At the PBE level, tetragonal Mn2AuGe (space group No. 123) shows an E_form of 0.05 eV/atom.

According to SevenNet-0 (machine-learned potential), tetragonal Rb2Sn2O5 (space group No. 123) has an E_form of -1.50 eV/atom.

According to PBE, monoclinic Ti4PtSi3 (space group No. 6) has an E_form of -0.73 eV/atom.

At the LDA level, rhombohedral YSc2Al2N5 (space group No. 160) (remark: doubtful: it includes the strain energy of another functional's geometry) shows an E_form of -1.90 eV/atom.

At the PBEsol level, rhombohedral Pb3Sn (space group No. 160) (remark: doubtful: it includes the strain energy of another functional's geometry) shows an E_form of 0.26 eV/atom.

At the r2SCAN level, tetragonal Ba2SrTi3O9 (space group No. 123) (remark: doubtful: it includes the strain energy of another functional's geometry) shows an E_form of -3.42 eV/atom.

According to optB88-vdW, YScGaN3 (space group P3m1) has an E_form of -1.37 eV/atom.

At the PBE+U level, cubic Na10EuSn12 (space group No. 217) shows an E_form of -0.28 eV/atom.